Calculated properties

According to HSE06 hybrid DFT, a N–H defect pair (N$_\text{O}$–H$_\text{i}$) in rhombohedral LAO [R$\bar{3}$c] (in its lowest form at each charge) (remark: rough, as the host's stress is far from linear; the pair may not be bound; it may have changed its form; not checked against measurements) has a formation enthalpy change of the defect in charge state -2 with -2% equibiaxial strain in the (001) plane, Fermi energy at the valence-band edge of 263 meV and an E$_{form}$(ε = +1%) − E$_{form}$(ε = 0), uniaxial σ ∥ [100], q = -2, E$_{F}$ = E$_{V}$, lowest-energy orientation of -134 meV. At the HSE06 hybrid DFT level, Sr on Zr's site next to interstitial F in monoclinic ZrO2 [P21/c] (in its lowest form at each charge) (remark: it may have changed its form; not checked against measurements) shows a formation enthalpy change of the defect in charge state -3 with -2% equibiaxial strain in the (001) plane, Fermi energy at the valence-band edge of 636 meV.